Simulation summary

sabinaite (Na4Zr2TiO4(CO3)4)
functional: DFT (r2SCAN)
electrons per atom (filled shells, O 2p): 4.8
band centre from the valence band top (filled shells, O 2p): -2.65 eV

tetragonal Ag9ZnIn2 (space group P4/mmm)
functional: DFT (r2SCAN)
electrons per atom (filled shells, Ag 4d): 9.8
band centre from the Fermi level (filled shells, Ag 4d): -5.11 eV
electrons per atom (filled shells, Zn 3d): 10
band centre from the Fermi level (filled shells, Zn 3d): -7.71 eV
electrons per atom (filled shells, In 5s): 1.4
band centre from the Fermi level (filled shells, In 5s): -5.97 eV

tetragonal In8Bi (space group I4/mmm)
functional: DFT (r2SCAN)
electrons per atom (filled shells, Bi 6p): 3.0
band centre from the Fermi level (filled shells, Bi 6p): -2.85 eV

triclinic C5H4LiNO3S (space group P-1)
functional: r2SCAN+rVV10
electrons per atom (filled shells, C 2p): 2.9
band centre from the valence band top (filled shells, C 2p): -4.22 eV
electrons per atom (filled shells, O 2p): 4.9
band centre from the valence band top (filled shells, O 2p): -2.57 eV
electrons per atom (filled shells, N 2p): 3.7
band centre from the valence band top (filled shells, N 2p): -3.04 eV

triclinic MgMn2(PO4)2F2 (space group P1)
functional: r2SCAN+U
electrons per atom (filled shells, Mn 3d): 4.8
band centre from the valence band top (filled shells, Mn 3d): -3.65 eV
electrons per atom (filled shells, P 3p): 1.0
band centre from the valence band top (filled shells, P 3p): -5.82 eV
electrons per atom (filled shells, O 2p): 5.1
band centre from the valence band top (filled shells, O 2p): -3.60 eV

Sr2Ca2In2N (space group I41/amd)
functional: DFT (r2SCAN)
electrons per atom (filled shells, In 5s): 1.5
band centre from the Fermi level (filled shells, In 5s): -5.13 eV
electrons per atom (filled shells, In 5p): 3.0
band centre from the Fermi level (filled shells, In 5p): -1.12 eV
electrons per atom (filled shells, N 2p): 4.9
band centre from the Fermi level (filled shells, N 2p): -2.12 eV

orthorhombic Ag2Au8Si (space group Imm2)
functional: DFT (r2SCAN)
electrons per atom (filled shells, Ag 4d): 9.9
band centre from the Fermi level (filled shells, Ag 4d): -4.43 eV
electrons per atom (filled shells, Au 5d): 9.7
band centre from the Fermi level (filled shells, Au 5d): -4.50 eV
electrons per atom (filled shells, Si 3p): 3.1
band centre from the Fermi level (filled shells, Si 3p): -4.76 eV

orthorhombic BaAu2GeS4 (space group I222)
functional: r2SCAN+rVV10
electrons per atom (filled shells, Ge 4p): 2.2
electrons per atom (filled shells, S 3p): 4.8
band centre from the valence band top (filled shells, S 3p): -3.66 eV

tetragonal Ti2FeCoIr2In2 (space group P-4m2)
functional: DFT (r2SCAN)
electrons per atom (filled shells, Ir 5d): 8.1
band centre from the Fermi level (filled shells, Ir 5d): -3.01 eV
electrons per atom (filled shells, In 5s): 1.2
band centre from the Fermi level (filled shells, In 5s): -6.99 eV
electrons per atom (filled shells, In 5p): 2.6
band centre from the Fermi level (filled shells, In 5p): -3.59 eV

trigonal MnSnF6 (space group P312)
functional: r2SCAN+U
electrons per atom (filled shells, Mn 3d): 5.1
band centre from the valence band top (filled shells, Mn 3d): -1.40 eV
electrons per atom (filled shells, Sn 5s): 0.5
band centre from the valence band top (filled shells, Sn 5s): -7.98 eV
electrons per atom (filled shells, Sn 5p): 0.6
band centre from the valence band top (filled shells, Sn 5p): -5.58 eV

orthorhombic Al5Ge (space group Cmmm)
functional: DFT (r2SCAN)
electrons per atom (filled shells, Al 3p): 2.0
band centre from the Fermi level (filled shells, Al 3p): -4.73 eV
electrons per atom (filled shells, Ge 4s): 1.5
band centre from the Fermi level (filled shells, Ge 4s): -7.74 eV
electrons per atom (filled shells, Ge 4p): 2.7
band centre from the Fermi level (filled shells, Ge 4p): -4.30 eV

triclinic Rb4Tl2S5 (space group P-1)
functional: r2SCAN+rVV10
electrons per atom (filled shells, Rb 4p): 6.0
band centre from the valence band top (filled shells, Rb 4p): -10.32 eV
electrons per atom (filled shells, Tl 6s): 1.2
band centre from the valence band top (filled shells, Tl 6s): -6.18 eV
electrons per atom (filled shells, Tl 6p): 1.6
electrons per atom (filled shells, S 3p): 4.9